Formula, Space group, System, Theory, Remark, Result
H2O/Al3Ti(110) (Al-terminated), -, -, r²SCAN+rVV10//rev-vdW-DF2, the same calculation in rev-vdW-DF2 missed its lab check on binding energies, harmonic Gibbs free energy of adsorption at 10 Pa and 200 °C 0.47 eV; harmonic Gibbs free energy of adsorption at 10 Pa and 300 °C 0.68 eV; harmonic Gibbs free energy of adsorption at 10 Pa and 400 °C 0.89 eV
Pca2₁ HfO2 with 12.5% Ce on the cation sites, -, "(001) film, +2% biaxial strain, Hf28Ce4O64 SQS cell, single domain, axis 1 = long axis, axis 3 ∥ P (fluorite reference)", DFT (PBEsol), not checked against measurements, e33 -2.19 C/m²; e31 -2.82 C/m²; e32 -1.72 C/m²; e15 -0.50 C/m²; e24 0.47 C/m²
C2H4_ad → 2 CH2_ad on Ru(10-11), -, -, harmonic transition-state theory on optB88-vdW//rev-vdW-DF2, the same calculation in rev-vdW-DF2 missed its lab check on barriers, "log10 kf(200 °C) in s⁻¹ 5.1; log10 kf(300 °C) in s⁻¹ 6.6; log10 kf(400 °C) in s⁻¹ 7.6; lg(k_rev/s⁻¹) at 300 °C, site-normalised, unit coverages 3.5; log10 of the reactive sticking coefficient at 300 °C 0.0"
amorphous In-Zn oxide (In:Zn = 1:3), -, "O atom (bonded to 1 In and 2 Zn; 2.68 Å from the defect) at an O vacancy holding one H (charge -1; as H on metal; the missing O was bonded to 2 In and 2 Zn; nearest metals Zn at 1.8 Å, In at 2.0 Å, In at 2.3 Å, Zn at 2.4 Å and Zn at 3.3 Å)", HSE06 on r²SCAN geometries, "such values missed their lab check; a learned potential made the glass; it may ionize in a larger cell; metals trap two of the electrons, and in HSE06 such forms are almost never as stable as charge +1", C_Q(¹⁷O) 4.54 MHz
"loss of one H atom from adsorbed CH3C(CH2)NC(CH3)N to the Al/Ni-terminated NiAl(110) surface, leaving CH3C(CH)NC(CH3)N* and H*", -, -, r²SCAN+rVV10//rev-vdW-DF2, the same calculation in rev-vdW-DF2 missed its lab check, Ea from the adsorbed reactant 0.53 eV
gas-phase negative ion formation via e⁻ + Si(O)HBr → SiHBr⁻ + O, -, -, PBE0-D3(BJ)//ωB97X-D3(BJ), not checked against measurements, thermochemical reaction threshold ΔE(0 K) 4.46 eV
cleavage of the Si–N bond in the silicon nitride model cluster Si(NH2)2F-NHSiH3 by aqueous HF2⁻ in the presence of NH4⁺, -, "1 M pre-complexed etchant, +3 explicit H2O, associative route", ωB97M-V/C-PCM//B3LYP-D4, "this method missed its lab check; probably overstates the barrier, as another protonated group would leave first; another path, with a much lower barrier, may be taken instead; ωB97M-V's Si-N barriers are far below those from measured etch rates", "effective activation Gibbs energy at 25 °C (maximum rise above the lowest preceding minimum, reactants included) 58.7 kJ/mol; per-bond log10 TST rate (rate in s⁻¹) for 1 M preassociated etchant at T = 25 °C 2.5"
LaRh, "Cmcm, No. 63", axes a < c < b, DFT (PBEsol), -, lattice parameter a 3.931 Å; b-axis length 11.212 Å; lattice parameter c 4.106 Å
5-layer stack of WS2 in AbA CaC BcB CbC BcB stacking, -, "stacking written from the bottom layer up, anion sites capitalized", DFT-LDA, not checked against measurements, avg. ESP at layer 2 atoms minus avg. ESP at layer 1 atoms (bottom-up numbering) 91.1 mV; avg. ESP at layer 3 atoms minus avg. ESP at layer 2 atoms (bottom-up numbering) 77.9 mV; avg. ESP at layer 4 atoms minus avg. ESP at layer 3 atoms (bottom-up numbering) -0.4 mV; avg. ESP at layer 5 atoms minus avg. ESP at layer 4 atoms (bottom-up numbering) -11.8 mV
rutile TiO2 with 1 Al for Ti and 1 interstitial Li in 16 formula units, -, "lowest arrangement found, stress-free, space group Cm", HSE06 on r²SCAN+rVV10 geometries, not checked against measurements; the rutile cell can't hold a distortion that may lower it, computed energy band gap 3.50 eV
gas-phase reaction Zn(vinyl)2 → ZnH(vinyl) + C2H2, -, -, transition-state theory on ωB97M-V//PBE0-D3(BJ), not checked against measurements, log10 of the high-pressure-limit unimolecular rate constant k∞ in s⁻¹ at 200 °C -13.1; log10 of the high-pressure-limit unimolecular rate constant k∞ in s⁻¹ at 300 °C -8.5; log10 of the high-pressure-limit unimolecular rate constant k∞ in s⁻¹ at 400 °C -5.2
hcp Ru(0001) / Mo-terminated A15 Mo3Al(001) junction, -, "stacking from bottom to top, 15:4 coincidence cell, strain ≤ 1.7%, close-packed rows rotated by 14° from one crystal to the next", DFT (r2SCAN), an idealized interface; a lower structure may exist, "interplanar distance across the Ru/Mo3Al interface (Ru lower, Mo3Al upper) 0.20 Å; shortest cross-interface Ru-Al distance, bottom Ru to top Mo3Al 2.42 Å; shortest cross-interface Ru-Mo distance, bottom Ru to top Mo3Al 2.48 Å"
amorphous SiO2 surface bearing 4.1 OH groups per nm², -, "reaction EtSH → SEt* + H* (by S-H scission, opening one of the surface's Si-O bonds; EtSH = ethanethiol), surface cell area 1.45 nm², p = 10 Pa", transition-state theory on ωB97M-V//r²SCAN+rVV10, "r2SCAN+rVV10 missed its lab check on sticking probabilities; a lower path may exist; one patch of a glass that a learned potential made; the product can fall back, so it assumes a further step that takes 1 s; the slab has a lower form; with estimated vibrations", "log10 of the site-normalized net reaction rate in s⁻¹ at 150 °C, with competing channels neglected -15.5; log10 of the site-normalized net reaction rate in s⁻¹ at 250 °C, with competing channels neglected -14.9; log10 of the site-normalized net reaction rate in s⁻¹ at 350 °C, with competing channels neglected -14.7; log10 of the site-normalized net reaction rate in s⁻¹ at 450 °C, with competing channels neglected -14.5"
Al impurity in a Σ3 [1-10](112) symmetric tilt boundary of FCC Ir, -, "substitutional solute on the Ir site, 2.76 atoms nm⁻²", r²SCAN + Landauer transport, this method missed its lab check on pure metals' clean boundaries; may not be converged, excess specific resistance relative to the clean boundary 0.149 fΩ m²; area-specific resistance 0.724 fΩ m²; R̄ 59.1 %; Landauer conductance per unit area 0.8169 ×10¹⁵ S/m²
"a free-standing (0001) film of 8 cation layers cut from α (corundum, R-3c) Al2O3", -, "indexed on a 4.8 × 4.8 × 13.0 Å cell, with 1 NH3 taken up on each face per 20 Å² cell", PBEsol on r²SCAN+rVV10 geometries, not checked against measurements, "surface energy per unit area (mean of both faces, relative to the crystal and free NH3 at 0 K) 0.85 J/m2; ΔE vs. bulk α phase (R-3c) + free NH3 at 0 K 129.9 meV per cation; average adsorption energy E_ads per NH3 molecule, referenced to the clean slab (negative if favourable) -1.220 eV"
hydrogenated amorphous silicon carbide (SiC:H) with 42% H (modelled as Si40C44H60), -, "reaction Si-CH3 + HF → Si-F + CH4 of one molecule with one Si-CH3 bond, at one 1.89 Å bond picked for a low product, with the attacked Si bonded to 4 C, and the leaving C to 3 H and 1 Si at angles of 104°, 109° and 122° to the bond, with the molecule beside it, before it reacts", r²SCAN+rVV10, the glass is a bond-switching model, Bader charge on the attacked Si atom 2.79 e; leaving C Bader charge -0.70 e; Bader charge of the molecule-derived F -0.78 e; q_Bader(transferred H) 0.71 e
wurtzite-type AlN with calcium substituted on 25% and hafnium on 25% of the cation sites, -, "unstressed, one Al24Ca12Hf12N48 SQS, +P to −P along the lowest unconstrained path located, 48 f.u. switched", HSE06 on r²SCAN+rVV10 geometries, -, computed energy band gap (at the transition state) 2.54 eV
vacant oxygen site near the boundary between (11-20)-oriented ZnO and its amorphous Al2O3 overlayer, -, "0.5 Å into the ZnO from interface 1, total charge +1, reaction: H in the O vacancy → the vacancy + H on a nearby anion", HISS, one path at one site in one model; not checked against measurements, forward reaction barrier 2.02 eV; backward barrier 0.81 eV; reaction energy (negative = exothermic) 1.20 eV
reaction Al(Me-amd)(CH3)2* → Al(Me-amd)(CH3)* + CH3* on Cu(111), -, "Me-amd: N,N'-dimethylacetamidinate", rev-vdW-DF2, this method missed its lab check, Ea from the adsorbed reactant 0.38 eV; apparent activation energy relative to the gas-phase reactant -0.57 eV
conversion of aqueous [Zn(H2O)6]²⁺ to [Zn(CHN4)(H2O)5]⁺ by uptake of CHN4⁻ and loss of H2O, -, "ligand, in any protonation state: tetrazolate", PBE0-D3(BJ)/SMD//B3LYP-D4 with 12 explicit outer waters, the same calculation in ωB97M-V/SMD missed its lab check; the method's mean absolute error on like measurements is 2.2 log units, log10 of the complex formation constant at 25 °C 4.9
SrSnO3 perovskite, -, "(001) thin film at a biaxial misfit strain of +1%, Pnma symmetry, a ≤ b in pseudocubic notation, single-domain state at 0 K, mechanically clamped", DFT (PBEsol), not checked against measurements, effective dielectric constant perpendicular to the film plane over a ±1 MV/cm field range 17.4; electric-field-induced polarisation normal to the film plane at 1 MV/cm 1.45 μC/cm2; dielectric energy storage density under a field of 1 MV/cm perpendicular to the film 0.72 J/cm³
SeBr3 + Br channel of gas-phase SeBr4 dissociation, -, -, r²SCAN-D4//ωB97X-D3(BJ), not checked against measurements, "bond strength (BDE, 0 K) 1.28 eV"
CH3 adsorbed on the clean TiN(100) surface, -, "molecular adsorption, coverage 0.86 nm⁻²", r²SCAN+rVV10, -, surface preparation energy (distortion to the adsorption geometry) 0.57 eV; adsorbate distortion energy 0.40 eV; interaction energy of the strained adsorbate and surface in the distortion/interaction analysis -2.84 eV; nonlocal dispersion component of E_ads -0.12 eV; adsorption-induced change in zero-point energy 0.11 eV; highest-frequency harmonic mode of the adsorbate 3056 cm⁻¹
a free-standing (100) film of 6 cation layers cut from monoclinic (P21/c) HfO2, -, "in-plane lattice relaxed, with areas as cut, bare", r²SCAN+rVV10, not checked against measurements, surface energy per unit area (mean of both faces) 2.20 J/m2; ΔE vs. bulk monoclinic (P21/c) 622.4 meV per cation; unsigned vacuum potential jump ΔV_vac between opposite faces 0.00 eV
interstitial H near the monoclinic HfO2(001)/amorphous SiO2 interface, -, "5.6 Å into the monoclinic HfO2 from interface 2, bonded to 1 O at charge +1, bonded to 3 Hf at charge -1, Fermi level at the VBM of monoclinic HfO2, against H2 molecules", hybrid DFT (HSE06), one site in one model; not checked against measurements, E^f (q = +1) -2.68 eV
cubic BAs, F-43m, "Al on B's site, neutral, 1e20 defects/cm³", HSE06 (partly with r²SCAN force constants) + T-matrix and Boltzmann transport, the same calculation in r2SCAN missed its lab check, κL at 200 K 273 W/m·K; κL at 400 K 167 W/m·K; κL at 600 K 130 W/m·K
Al–I bond-breaking step Al[MeC(NMe)2]I2* → Al[MeC(NMe)2]I* + I* on CoAl(110) (mixed Al/Co termination), -, "Me-amd: N,N'-dimethylacetamidinate", harmonic transition-state theory on RPBE//rev-vdW-DF2, an adsorbate has partly split, log10 kf(200 °C) in s⁻¹ 11.2; log10 kf(300 °C) in s⁻¹ 11.5; log10 kf(400 °C) in s⁻¹ 11.6
c-elemental silicon, -, "Pt_i defect, most stable geometry for each charge state", hybrid DFT (HSE06), -, "formation energy change ΔE_form of the defect in charge state 0 for a -1.5% hydrostatic change in cell volume 129 meV; formation energy change ΔE_form of the defect in charge state 0 for a +1.5% hydrostatic change in cell volume -122 meV; formation energy shift for q = 0 under -2% in-plane biaxial strain on (001), energetically preferred orientation 218 meV; formation energy shift for q = 0 under +2% in-plane biaxial strain on (001), energetically preferred orientation -204 meV; E_form(ε = -1%) − E_form(ε = 0), uniaxial σ ∥ [110], q = 0, lowest-energy orientation 44 meV; E_form(ε = +1%) − E_form(ε = 0), uniaxial σ ∥ [110], q = 0, lowest-energy orientation -52 meV"
zinc-blende gallium monophosphide, -, "Ga_i defect, charge 0, spin 1/2, about Cs symmetry, nucleus: P with 4 Ga at 2.33 to 2.36 Å, 5.16 Å from the atom with the most spin", r²SCAN on HSE06 geometries, this charge is never the stable one; the state is in doubt, Voronoi spin population of the atom 0.014 electrons
wurtzite-type GaN with calcium substituted on 16.7% and zirconium on 16.7% of the cation sites, -, "zero external stress, single Ga32Ca8Zr8N48 SQS cell, concerted ferroelectric switching via layered hexagonal geometry", r²SCAN+rVV10, not checked against measurements, "ΔEsw (switching barrier) 235.6 meV per formula unit; energy of the polarization-reversed state with respect to the starting state, for a fixed dopant arrangement -3.9 meV per formula unit; half of the polarisation reversal 2P_s along the c-axis 113.0 μC/cm2"
Pca2₁ ZrO2 with 25% Ti on the cation sites, -, "zero external stress, random alloy modelled by one Zr24Ti8O64 SQS", r²SCAN+rVV10, -, ECN(Ti) 5.3; mean bond length at Ti sites 1.963 Å; ECN(Zr) 6.3; mean bond length at Zr sites 2.123 Å; ECN(O) 3.0; mean bond length at O sites 2.076 Å
"layered hexagonal ZnO doped with 33.3 cat% Ca, held flat", -, "zero external stress, random alloy modelled by one Zn32Ca16O48 SQS", HSE06 on r²SCAN+rVV10 geometries, not checked against measurements, "E_VBM − E_VBM(wurtzite), aligned at the anions 0.09 eV; ΔEc relative to wurtzite (anion-aligned) 0.03 eV"